Calculated properties

Calculations on N$_{\mathrm{i}}$ migration in intermetallic TiAl$_{3}$ in I4/mmm (N surrounded by 3 Al and 1 Ti at the rate-determining saddle point for three-dimensional diffusion) with r2SCAN yield a nearest N–Al separation of 1.79 Å, a nearest N–Ti separation of 2.28 Å, a distance from N to the nearest ideal Al lattice site of 1.35 Å and a jump length of N of 2.00 Å.
Calculations on an Al atom (in C2H6Al; bonded to 2 C, and to 2 Ru of the surface) of reacted AlMe2Cl (split into C2H6Al (on Ru) and Cl (on Al and Ru)) on clean RuAl(110) surface (at a coverage of 1.00/nm²) with RPBE ΔSCF on r2SCAN+rVV10 geometries (remark: its lab check passed, but had no case like this; its calibration, in a metal, may not carry over; other products may be lower) yield an Al 2p3/2 BE (vs. E$_{F}$, one-point calibration to experiment) of 72.64 eV.
Calculations on aqueous-phase silicon–nitrogen bond hydrolysis assisted by H$_{2}$SO$_{4}$ in silicon nitride modeled as the Si(NH$_{2}$)$_{3}$-NH$_{2}$ cluster (microsolvated by 3 additional H2O, c(preassociated etchant) = 1 mol/L, associative path) with r2SCAN-D4/SMD//B3LYP-D4 (remark: this method missed its lab check; ωB97M-V's Si-N barriers are far below those from measured etch rates) yield a Δ‡G at 25 °C (greatest increase from the reactants or any preceding local minimum, counting those off the path) of 45.6 kJ mol⁻¹ and a log10(k$_{Eyring}$/s⁻¹) per bond at 25 °C with 1 mol/L pre-associated etchant of 4.8.
Calculations on the reaction GeH4 → GeH3* + H* (with the H going to the surface's O, opening one of the surface's Si-O bonds) on dried amorphous SiO2, with strained, exposed Si and 1.4 free OH per nm² (1.45 nm² cell) with r2SCAN+rVV10 (remark: not checked against measurements; one patch of a glass that a learned potential made; the slab has a lower form) yield an E(adsorbed products) − E(separated reactants) of -1.10 eV.
With LAK on r2SCAN geometries, we obtain for a Zn atom (bonded to 4 O; 2.32 Å from the defect) at interstitial H (charge +1; as a hydroxyl; nearest metals Zn at 2.3 Å, Ga at 2.4 Å, In at 2.5 Å, In at 2.8 Å and Zn at 3.0 Å) in non-crystalline InGaZnO$_{4}$ formed by cooling at 3 kelvin per picosecond (remark: such values missed their lab check; a learned potential made the glass; includes a lasting rearrangement of the glass; the sign means little, as η is near 1) a ⁶⁷Zn quadrupole coupling constant (C_Q) of 24.1 MHz.
Calculations on CI* on Ru(0001) with RPBE//rev-vdW-DF2 (remark: the same calculation in rev-vdW-DF2 missed its lab check) yield an E$_{form}$ (ref. CH$_{4}$(g), HI(g), H$_{2}$(g)) of 1.18 eV.
With ωB97M-V//ωB97X-D3(BJ), we obtain for the gas-phase dissociation Ir(thd)(CO)2 → Ir(thd)(CO) + CO (thd: 2,2,6,6-tetramethyl-3,5-heptanedionato) (remark: not checked against measurements; far from the other functionals) a 0 K bond dissociation energy of 2.82 eV.
Calculations on the aqueous cleavage of the Si-H bond of Si(SiH3)(PH2)(OH)-H (a cluster model of silicon with phosphorus) by F⁻ (1 M etchant, 3 more waters treated explicitly, associative channel) with DLPNO-CCSD(T)/CBS//B3LYP-D4 plus ωB97M-V/SMD solvation (remark: this method missed its lab check) yield a reactant-complex free energy at 25 °C, referenced to the free reactants of 22.1 kJ mol⁻¹, a free energy of the Si–F bond-forming transition state TS1 relative to the isolated reactants at 25 °C of 47.1 kJ mol⁻¹, a ΔG(INT1, adduct) at 25 °C relative to separated reactants of 27.1 kJ mol⁻¹, a ΔG of the second intermediate vs. separated reactants (bond broken, new group bound to the center, 25 °C) of 92.0 kJ mol⁻¹, a ΔG(TS3, 2 H transfers) vs. separated reactants at 25 °C of 91.9 kJ mol⁻¹ and a Gibbs free energy change from the separated reactants to the product complex at 25 °C of -50.4 kJ mol⁻¹.